Simulation summary

At the scalar-relativistic r²SCAN level, the Cr + Sn system (two neutral atoms in free space) (lowest electronic state found, relative to the separate atoms) (remark: not checked against measurements) shows an energy relative to the separated atoms at R = 1.3 Å of 46.47 eV, an energy relative to the separated atoms at R = 1.4 Å of 30.19 eV, an energy relative to the separated atoms at R = 1.5 Å of 19.41 eV, an energy relative to the separated atoms at R = 1.6 Å of 12.32 eV, an energy relative to the separated atoms at R = 1.8 Å of 4.498 eV and an energy relative to the separated atoms at R = 2 Å of 1.042 eV.
At the scalar-relativistic PBE0 level, the Cd + Lu system (two neutral atoms in free space) (lowest electronic state found, relative to the separate atoms) (remark: not checked against measurements) shows an energy relative to the separated atoms at R = 1.5 Å of 31.23 eV, an energy relative to the separated atoms at R = 1.6 Å of 21.48 eV, an energy relative to the separated atoms at R = 1.8 Å of 10.50 eV, an energy relative to the separated atoms at R = 2 Å of 5.295 eV, an energy relative to the separated atoms at R = 2.2 Å of 2.497 eV and an energy relative to the separated atoms at R = 2.4 Å of 0.987 eV.
At the scalar-relativistic ωB97M-V level, the S + Hg system (two neutral atoms in free space) (lowest electronic state found, relative to the separate atoms) (remark: not checked against measurements) shows an energy relative to the separated atoms at R = 0.7 Å of 613.4 eV, an energy relative to the separated atoms at R = 0.8 Å of 370.5 eV, an energy relative to the separated atoms at R = 0.9 Å of 225.9 eV, an energy relative to the separated atoms at R = 1 Å of 140.5 eV, an energy relative to the separated atoms at R = 1.1 Å of 89.13 eV and an energy relative to the separated atoms at R = 1.2 Å of 57.26 eV.
According to scalar-relativistic CCSD(T), a free pair of neutral lanthanum atoms (lowest electronic state found, relative to the separate atoms) (remark: not checked against measurements; less sure, as one determinant describes the pair poorly) has an energy relative to the separated atoms at R = 1.3 Å of 118.9 eV.
According to scalar-relativistic r²SCAN, an isolated pair of neutral Br and Re atoms (lowest electronic state found, relative to the separate atoms) (remark: not checked against measurements; lacks spin-orbit coupling, which matters here) has an energy relative to the separated atoms at R = 1.8 Å of 2.530 eV, an energy relative to the separated atoms at R = 2 Å of -1.421 eV and an energy relative to the separated atoms at R = 2.2 Å of -2.701 eV.
At the scalar-relativistic MP2 level, the He + Au system (two neutral atoms in free space) (lowest electronic state found, relative to the separate atoms) (remark: not checked against measurements) shows an energy relative to the separated atoms at R = 0.1 Å of 9627.7 eV, an energy relative to the separated atoms at R = 0.125 Å of 6558.4 eV, an energy relative to the separated atoms at R = 0.15 Å of 4664.6 eV, an energy relative to the separated atoms at R = 0.2 Å of 2581.2 eV, an energy relative to the separated atoms at R = 0.25 Å of 1580.1 eV and an energy relative to the separated atoms at R = 0.3 Å of 1041.0 eV.
According to scalar-relativistic ωB97M-V, the H + Sc system (two neutral atoms in free space) (lowest electronic state found, relative to the separate atoms) (remark: not checked against measurements) has an energy relative to the separated atoms at R = 0.6 Å of 39.31 eV, an energy relative to the separated atoms at R = 0.7 Å of 23.32 eV, an energy relative to the separated atoms at R = 0.8 Å of 14.20 eV, an energy relative to the separated atoms at R = 0.9 Å of 8.591 eV, an energy relative to the separated atoms at R = 1 Å of 4.895 eV and an energy relative to the separated atoms at R = 1.1 Å of 2.356 eV.
At the scalar-relativistic PBE0 level, an isolated pair of neutral N and Zn atoms (lowest electronic state found, relative to the separate atoms) (remark: not checked against measurements) shows an energy relative to the separated atoms at R = 0.4 Å of 841.0 eV, an energy relative to the separated atoms at R = 0.45 Å of 588.0 eV, an energy relative to the separated atoms at R = 0.5 Å of 417.8 eV, an energy relative to the separated atoms at R = 0.6 Å of 223.7 eV, an energy relative to the separated atoms at R = 0.7 Å of 128.4 eV and an energy relative to the separated atoms at R = 0.8 Å of 77.41 eV.
According to scalar-relativistic MP2, the Be + Sn system (two neutral atoms in free space) (lowest electronic state found, relative to the separate atoms) (remark: not checked against measurements) has an energy relative to the separated atoms at R = 0.9 Å of 64.75 eV, an energy relative to the separated atoms at R = 1 Å of 42.70 eV, an energy relative to the separated atoms at R = 1.1 Å of 28.94 eV, an energy relative to the separated atoms at R = 1.2 Å of 19.94 eV, an energy relative to the separated atoms at R = 1.3 Å of 13.82 eV and an energy relative to the separated atoms at R = 1.4 Å of 9.542 eV.
At the scalar-relativistic PBE0 level, the Al + S system (two neutral atoms in free space) (lowest electronic state found, relative to the separate atoms) (remark: not checked against measurements) shows an energy relative to the separated atoms at R = 0.125 Å of 10563.4 eV, an energy relative to the separated atoms at R = 0.15 Å of 7754.8 eV, an energy relative to the separated atoms at R = 0.2 Å of 4520.8 eV, an energy relative to the separated atoms at R = 0.25 Å of 2839.8 eV, an energy relative to the separated atoms at R = 0.3 Å of 1905.0 eV and an energy relative to the separated atoms at R = 0.35 Å of 1355.5 eV.
According to scalar-relativistic ωB97M-V, the V + In system (two neutral atoms in free space) (lowest electronic state found, relative to the separate atoms) (remark: not checked against measurements) has an energy relative to the separated atoms at R = 0.25 Å of 11466.5 eV, an energy relative to the separated atoms at R = 0.3 Å of 7400.3 eV, an energy relative to the separated atoms at R = 0.35 Å of 4982.0 eV, an energy relative to the separated atoms at R = 0.4 Å of 3484.6 eV, an energy relative to the separated atoms at R = 0.45 Å of 2516.9 eV and an energy relative to the separated atoms at R = 0.5 Å of 1869.6 eV.
According to scalar-relativistic r²SCAN, the Cu + In system (two neutral atoms in free space) (lowest electronic state found, relative to the separate atoms) (remark: not checked against measurements) has an energy relative to the separated atoms at R = 1.3 Å of 39.33 eV, an energy relative to the separated atoms at R = 1.4 Å of 24.51 eV, an energy relative to the separated atoms at R = 1.5 Å of 15.13 eV, an energy relative to the separated atoms at R = 1.6 Å of 8.899 eV, an energy relative to the separated atoms at R = 1.8 Å of 2.120 eV and an energy relative to the separated atoms at R = 2 Å of -0.754 eV.
According to scalar-relativistic ωB97M-V, the Si + Sn system (two neutral atoms in free space) (lowest electronic state found, relative to the separate atoms) (remark: not checked against measurements) has an energy relative to the separated atoms at R = 0.25 Å of 7537.1 eV, an energy relative to the separated atoms at R = 0.3 Å of 5020.5 eV, an energy relative to the separated atoms at R = 0.35 Å of 3490.9 eV, an energy relative to the separated atoms at R = 0.4 Å of 2458.4 eV, an energy relative to the separated atoms at R = 0.5 Å of 1309.9 eV and an energy relative to the separated atoms at R = 0.6 Å of 767.6 eV.
According to scalar-relativistic ωB97M-V, the Ga + Rb system (two neutral atoms in free space) (lowest electronic state found, relative to the separate atoms) (remark: not checked against measurements) has an energy relative to the separated atoms at R = 0.25 Å of 11600.3 eV, an energy relative to the separated atoms at R = 0.3 Å of 7485.1 eV, an energy relative to the separated atoms at R = 0.35 Å of 5001.8 eV, an energy relative to the separated atoms at R = 0.4 Å of 3499.3 eV, an energy relative to the separated atoms at R = 0.45 Å of 2498.8 eV and an energy relative to the separated atoms at R = 0.5 Å of 1826.2 eV.
According to scalar-relativistic CCSD(T), an isolated pair of neutral V and Y atoms (lowest electronic state found, relative to the separate atoms) (remark: not checked against measurements; less sure, as one determinant describes the pair poorly) has an energy relative to the separated atoms at R = 1.8 Å of 1.388 eV.
At the scalar-relativistic Hartree-Fock level, an isolated pair of neutral Si and As atoms (lowest electronic state found, relative to the separate atoms) (remark: not checked against measurements) shows an energy relative to the separated atoms at R = 0.2 Å of 8787.0 eV, an energy relative to the separated atoms at R = 0.25 Å of 5499.2 eV, an energy relative to the separated atoms at R = 0.3 Å of 3580.5 eV, an energy relative to the separated atoms at R = 0.35 Å of 2418.2 eV, an energy relative to the separated atoms at R = 0.4 Å of 1701.1 eV and an energy relative to the separated atoms at R = 0.45 Å of 1242.0 eV.
At the scalar-relativistic MP2 level, an isolated pair of neutral Y and Bi atoms (lowest electronic state found, relative to the separate atoms) (remark: not checked against measurements; lacks spin-orbit coupling, which matters here) shows an energy relative to the separated atoms at R = 2 Å of 5.011 eV, an energy relative to the separated atoms at R = 2.2 Å of 0.335 eV, an energy relative to the separated atoms at R = 2.4 Å of -1.638 eV and an energy relative to the separated atoms at R = 2.6 Å of -2.292 eV.
According to scalar-relativistic PBE0, the Be + P system (two neutral atoms in free space) (lowest electronic state found, relative to the separate atoms) (remark: not checked against measurements) has an energy relative to the separated atoms at R = 1.3 Å of 5.692 eV, an energy relative to the separated atoms at R = 1.4 Å of 3.012 eV, an energy relative to the separated atoms at R = 1.5 Å of 0.992 eV, an energy relative to the separated atoms at R = 1.6 Å of -0.256 eV and an energy relative to the separated atoms at R = 1.8 Å of -1.294 eV.
At the scalar-relativistic CCSD(T) level, the C + Ru system (two neutral atoms in free space) (lowest electronic state found, relative to the separate atoms) (remark: not checked against measurements) shows an energy relative to the separated atoms at R = 1 Å of 25.43 eV, an energy relative to the separated atoms at R = 1.1 Å of 10.85 eV, an energy relative to the separated atoms at R = 1.2 Å of 2.516 eV, an energy relative to the separated atoms at R = 1.3 Å of -2.200 eV and an energy relative to the separated atoms at R = 1.4 Å of -4.731 eV.
At the scalar-relativistic MP2 level, an isolated pair of neutral Zr atoms (lowest electronic state found, relative to the separate atoms) (remark: not checked against measurements) shows an energy relative to the separated atoms at R = 0.3 Å of 9835.8 eV, an energy relative to the separated atoms at R = 0.5 Å of 2387.3 eV, an energy relative to the separated atoms at R = 0.6 Å of 1313.4 eV, an energy relative to the separated atoms at R = 0.7 Å of 788.1 eV, an energy relative to the separated atoms at R = 0.8 Å of 492.7 eV and an energy relative to the separated atoms at R = 0.9 Å of 310.1 eV.
According to scalar-relativistic CCSD(T), the B + Ar system (two neutral atoms in free space) (lowest electronic state found, relative to the separate atoms) (remark: not checked against measurements) has an energy relative to the separated atoms at R = 0.3 Å of 966.5 eV, an energy relative to the separated atoms at R = 0.35 Å of 673.0 eV, an energy relative to the separated atoms at R = 0.4 Å of 483.6 eV, an energy relative to the separated atoms at R = 0.45 Å of 359.0 eV, an energy relative to the separated atoms at R = 0.5 Å of 275.1 eV and an energy relative to the separated atoms at R = 0.6 Å of 174.0 eV.
At the scalar-relativistic Hartree-Fock level, an isolated pair of neutral Br and Nb atoms (lowest electronic state found, relative to the separate atoms) (remark: not checked against measurements) shows an energy relative to the separated atoms at R = 0.7 Å of 693.6 eV, an energy relative to the separated atoms at R = 0.8 Å of 434.1 eV, an energy relative to the separated atoms at R = 0.9 Å of 282.6 eV, an energy relative to the separated atoms at R = 1 Å of 187.0 eV, an energy relative to the separated atoms at R = 1.1 Å of 125.5 eV and an energy relative to the separated atoms at R = 1.2 Å of 83.63 eV.
According to scalar-relativistic PBE0, the Na + Cl system (two neutral atoms in free space) (lowest electronic state found, relative to the separate atoms) (remark: not checked against measurements) has an energy relative to the separated atoms at R = 0.125 Å of 9575.7 eV, an energy relative to the separated atoms at R = 0.15 Å of 7046.6 eV, an energy relative to the separated atoms at R = 0.2 Å of 4129.8 eV, an energy relative to the separated atoms at R = 0.25 Å of 2594.5 eV, an energy relative to the separated atoms at R = 0.3 Å of 1731.9 eV and an energy relative to the separated atoms at R = 0.35 Å of 1221.3 eV.
At the scalar-relativistic LDA level, the Mo + Tl system (two neutral atoms in free space) (lowest electronic state found, relative to the separate atoms) (remark: not checked against measurements) shows an energy relative to the separated atoms at R = 0.9 Å of 446.2 eV and an energy relative to the separated atoms at R = 1 Å of 279.0 eV.
According to scalar-relativistic Hartree-Fock, the Cu + Pd system (two neutral atoms in free space) (lowest electronic state found, relative to the separate atoms) (remark: not checked against measurements) has an energy relative to the separated atoms at R = 0.3 Å of 8419.7 eV, an energy relative to the separated atoms at R = 0.35 Å of 5655.5 eV, an energy relative to the separated atoms at R = 0.4 Å of 3918.7 eV, an energy relative to the separated atoms at R = 0.45 Å of 2817.9 eV, an energy relative to the separated atoms at R = 0.5 Å of 2055.1 eV and an energy relative to the separated atoms at R = 0.6 Å of 1066.8 eV.
According to scalar-relativistic MP2, an isolated pair of neutral Ne and Cl atoms (lowest electronic state found, relative to the separate atoms) (remark: not checked against measurements) has an energy relative to the separated atoms at R = 1 Å of 37.01 eV, an energy relative to the separated atoms at R = 1.1 Å of 25.10 eV, an energy relative to the separated atoms at R = 1.2 Å of 17.71 eV, an energy relative to the separated atoms at R = 1.3 Å of 12.74 eV, an energy relative to the separated atoms at R = 1.4 Å of 9.125 eV and an energy relative to the separated atoms at R = 1.5 Å of 6.443 eV.
According to scalar-relativistic Hartree-Fock, an isolated pair of neutral K and La atoms (lowest electronic state found, relative to the separate atoms) (remark: not checked against measurements) has an energy relative to the separated atoms at R = 1.2 Å of 93.01 eV, an energy relative to the separated atoms at R = 1.3 Å of 66.94 eV, an energy relative to the separated atoms at R = 1.4 Å of 48.95 eV, an energy relative to the separated atoms at R = 1.5 Å of 36.37 eV, an energy relative to the separated atoms at R = 1.6 Å of 27.27 eV and an energy relative to the separated atoms at R = 1.8 Å of 15.38 eV.
At the scalar-relativistic PBE0 level, an isolated pair of neutral Cs and Lu atoms (lowest electronic state found, relative to the separate atoms) (remark: not checked against measurements) shows an energy relative to the separated atoms at R = 2.6 Å of 0.960 eV, an energy relative to the separated atoms at R = 2.8 Å of 0.322 eV, an energy relative to the separated atoms at R = 3 Å of -0.027 eV and an energy relative to the separated atoms at R = 3.25 Å of -0.224 eV.
At the scalar-relativistic Hartree-Fock level, an isolated pair of neutral N and S atoms (lowest electronic state found, relative to the separate atoms) (remark: not checked against measurements) shows an energy relative to the separated atoms at R = 0.35 Å of 791.1 eV, an energy relative to the separated atoms at R = 0.4 Å of 562.5 eV, an energy relative to the separated atoms at R = 0.45 Å of 412.9 eV, an energy relative to the separated atoms at R = 0.5 Å of 312.4 eV, an energy relative to the separated atoms at R = 0.6 Å of 192.8 eV and an energy relative to the separated atoms at R = 0.7 Å of 121.0 eV.
At the scalar-relativistic CCSD(T) level, an isolated pair of neutral Na and Ag atoms (lowest electronic state found, relative to the separate atoms) (remark: not checked against measurements) shows an energy relative to the separated atoms at R = 0.2 Å of 9487.9 eV, an energy relative to the separated atoms at R = 0.25 Å of 5827.1 eV, an energy relative to the separated atoms at R = 0.3 Å of 3819.1 eV, an energy relative to the separated atoms at R = 0.35 Å of 2650.9 eV, an energy relative to the separated atoms at R = 0.4 Å of 1908.7 eV and an energy relative to the separated atoms at R = 0.45 Å of 1383.1 eV.
At the scalar-relativistic LDA level, the Cs + W system (two neutral atoms in free space) (lowest electronic state found, relative to the separate atoms) (remark: not checked against measurements; lacks spin-orbit coupling, which matters here) shows an energy relative to the separated atoms at R = 2 Å of 3.861 eV, an energy relative to the separated atoms at R = 2.2 Å of 0.892 eV, an energy relative to the separated atoms at R = 2.4 Å of -0.507 eV, an energy relative to the separated atoms at R = 2.6 Å of -1.205 eV and an energy relative to the separated atoms at R = 2.8 Å of -1.585 eV.
At the scalar-relativistic CCSD(T) level, the Ge + Nb system (two neutral atoms in free space) (lowest electronic state found, relative to the separate atoms) (remark: not checked against measurements) shows an energy relative to the separated atoms at R = 0.4 Å of 3892.6 eV, an energy relative to the separated atoms at R = 0.45 Å of 2789.1 eV, an energy relative to the separated atoms at R = 0.5 Å of 2065.8 eV, an energy relative to the separated atoms at R = 0.6 Å of 1098.5 eV, an energy relative to the separated atoms at R = 0.7 Å of 614.5 eV and an energy relative to the separated atoms at R = 0.8 Å of 368.8 eV.